At the r²SCAN+rVV10 level, C7H13Br3OTe (P-1) shows a V/N of 12.2 Å^3/atom.